Simulation summary

When WPd12 (Im-3, no. 204) is calculated with EAM (force field), the longitudinal acoustic velocity (polycrystalline average) is 4.492 km s⁻¹, the polycrystalline transverse sound velocity is 1.876 km s⁻¹ and the θ_D from elastic constants is 251.3 K.

We ran DFT-HSE06 on UIr2Ge2 (I4/mmm, no. 139) (+1% biaxial strain in the (001) plane) (remark: not the ground state) and found that its DOS within ~0.2 eV of E_F is 0.369 states/eV per atom, its spin polarisation in the vicinity of the Fermi level is 33.91 % and its maximum site-projected spin moment is 2.703 μB.

When AlW7 (P4/mmm) is calculated with DFT-r2SCAN, the V/N is 15.8 A^3/atom.

When Hf2ZrVN4 (Pmmm, no. 47) is calculated with HISS, the DOS within ~0.2 eV of E_F is 0.204 states/eV per atom, the spin polarisation in the vicinity of the Fermi level is 5.40 % and the maximum site-projected spin moment is 2.244 μB.

We ran r2SCAN+SOC on La2YBiTe2 (Imm2, no. 44) (+2.4% uniaxial strain along [001]) and found that its DOS within ~0.2 eV of E_F is 0.558 states/eV per atom.

We ran DFT-r2SCAN on Ti4RuRh (P4/mmm, no. 123) and found that its reflectance at 589 nm is 59.69 %, its refractive index at a wavelength of 589 nm is 4.270, its Im(ñ) at 589 nm is 3.821, its refractive index at a wavelength of 193 nm is 1.005 and its Im(ñ) at 193 nm is 2.596.

When tetragonal LaVO4 (I41/amd) (-2% uniaxial strain along [100]) is calculated with DFT-r2SCAN, the electron effective mass m* is 1.22 m_0.

We ran PET-OMat-S (machine-learned potential) on AlAs2GaN4 (I-4, no. 82) (remark: without LO-TO splitting) and found that its top zone-centre optical mode is 619 1/cm.